Simulation summary

Within HSE06, PtP2O2 (R-3m) is found to have a calculated band gap of 0.0 eV.
Within HSE06, Ba3NiRu2Ir3As6 (F222) is found to have a calculated band gap of 0.0 eV.
BaCo3Ni2 (P6/mmm) was studied in PBEsol, where its calculated band gap equals 0.0 eV.
La3ScBiSb3 (Amm2) (with the lattice vectors of La3YBiSb3) was studied in HSE06, where its calculated band gap equals 0.0 eV.
Within optB88-vdW, Na4MgSi2Se6 (C2) is found to have a calculated band gap of 3.0 eV. In the lab, Na4MgSi2Se6 (C2) shows a band gap of 2.85 eV (monoclinic).
Mg2MnN3 (P-1) (-2% uniaxial strain along [001]) was studied in HSE06 (remark: doubtful: the k-points may have missed a band edge, or a crossing of bands), where its calculated band gap equals 2.1 eV.
Gd2Mn2O7 (C2/m) (uniaxial [100] strain of -3.6%) was studied in HSE06, where its calculated band gap equals 0.0 eV.
YPd5Al4 (P4/mmm) (uniaxial [100] strain of +1.5%) was studied in HSE06, where its calculated band gap equals 0.0 eV.
MgBeZn2Se4 (C2) was studied in PBE0, where its calculated band gap equals 3.8 eV.
Within GW (G₀W₀@r2SCAN), KAlTe2 (P42/m) (-1.5% equibiaxial strain in (001)) is found to have a calculated band gap of 3.7 eV.
Within N12, WNi8 (I4/mmm) (-1.2% uniaxial strain along [100]) is found to have a calculated band gap of 0.0 eV.
Within PBEsol+SOC, wurtzite BeSe (P63mc) is found to have a calculated band gap of 3.0 eV. In experiments on BeSe (F-43m), the band gap is 4.2 eV.